Computed values

Crystal & Case & Functional & Remark & Result \\
\hline
the reaction CH3OH* → CH2OH* + H* on Rh(211) precovered with 5.6 Cl per nm² & 1.07 nm² cell & harmonic transition-state theory on rev-vdW-DF2 & this method missed its lab check on clean surfaces' barriers; the barrier may be too high, as the path starts above the reactants' lowest state & log10 of the forward rate constant in s⁻¹ at 200 °C 5.9; log10 of the forward rate constant in s⁻¹ at 300 °C 7.1; log10 of the forward rate constant in s⁻¹ at 400 °C 7.9; log10 of the backward rate constant in site⁻¹ s⁻¹ at 300 °C and unit coverages 9.0 \\
S_Ti defect at a depth of 1.3 Å in Si-terminated C49-TiSi2(021) & a < c < b, S relaxes to an off-lattice position & RPBE on rescaled rev-vdW-DF2 geometries & the same calculation in rev-vdW-DF2 missed its lab check on pure metals; the real surface would probably be partly covered by its own adatoms; metastable, as the impurity lies lower away from the site & ΔE for host + H2S(g) → host with S replacing one Ti + H2(g) + Ti(s) 2.35 eV \\
bare Al(111) & band of the rock of CH3 bonded to Si (the highest in wavenumber of 3 such; 3 modes per cell) at the reacting site after the step SiMe3(NMe2) → SiMe3* + NMe2*, 1.1 nm² cell & r2SCAN+rVV10 & not checked against measurements; the product may have lower forms & per-cell infrared absorption intensity for light polarized normal to the surface 69 km/mol \\
gaseous In(iPr)3 & name: triisopropylindium & binary-encounter-Bethe (BEB) theory on G0W0 levels//ωB97X-D3(BJ) & not checked against measurements & σ_ion (total, electron impact, 70 eV) 32.6 Å²; σ_ion (total, electron impact, 100 eV) 31.5 Å²; σ_ion (total, electron impact, 200 eV) 24.8 Å²; σ_ion (total, electron impact, 500 eV) 14.6 Å²; σ_ion (total, electron impact, 1000 eV) 8.84 Å² \\
CH3C(C)NH(a) → CH3CNH(a) + C(a) on the platinum (111) surface & - & r2SCAN+rVV10//rev-vdW-DF2 & not checked against measurements & reaction energy relative to isolated adsorbed species, without coadsorbate interactions -0.35 eV \\
SiMe3(NMe2) adsorbed on Si(111), with one F on each top Si atom & 0.87 intact molecules per nm² & HSE06-D3//r2SCAN+rVV10 & not checked against measurements; the gap nearly closes, so it's sensitive to the cell and method; an idealized termination & E_ad (negative values indicate attraction to the surface) -0.40 eV \\
polar o-HfO2 with 6.25% of the cations replaced by La, placed by filling adjacent cation planes normal to its b axis in turn, and 1.56% of the O sites vacant for compensation & relaxed lattice, Hf30La2O63 simulation cell & DFT (PBEsol) & not checked against measurements & Hill-averaged bulk modulus 201 GPa; G_H 101 GPa \\
BPSG oxide with atomic ratios B/Si = 3/14 and P/Si = 2/14 (simulation cell Si28B6P4O75) & reaction P=O + H2 → P(H)-OH of one molecule with one P=O bond, at one 1.45 Å bond picked as typical, with the attacked P bonded to O at 1.45, O at 1.57, O at 1.57 and O at 1.58 Å, and the double bond's O to 1 P, with the molecule beside it, before it reacts & r2SCAN+rVV10 & the glass is a bond-switching model & length from the attacked P to the double bond's O 1.45 Å; distance of the molecule's attacking hydrogen atom from the attacked phosphorus atom 3.34 Å; distance between the attacking H of the molecule and the transferred H 0.75 Å; interatomic separation of the double bond's O and the transferred H 2.47 Å \\